crystal & case & method & remark & result \\
\hline
layered hexagonal Al0.75Sc0.25N doped with 16.7 cat% Ga, held flat & clamped to the wurtzite phase's (0001) plane at -3% biaxial strain, one quasi-random Al28Sc12Ga8N48 cell & HSE06 on r2SCAN+rVV10 geometries & not checked against measurements & total energy relative to the wurtzite-structure film 566.7 meV per formula unit \\
unsupported 4-cation-layer HfO2 (100) slab cleaved from the antipolar Pbca phase & indexed on a 10.0 × 5.2 × 5.0 Å cell, bare & r2SCAN+rVV10 & not checked against measurements; it may have no barrier to the lower form; only metastable & surface excess stress parallel to the cell edge of length 5.04 Å (positive values indicate tension) -2.35 N/m; in-plane surface stress normal to the 5.04 Å lattice vector (positive = tensile) 0.78 N/m; shear surface stress along the 5.04 Å cell edge (absolute value) 0.00 N/m \\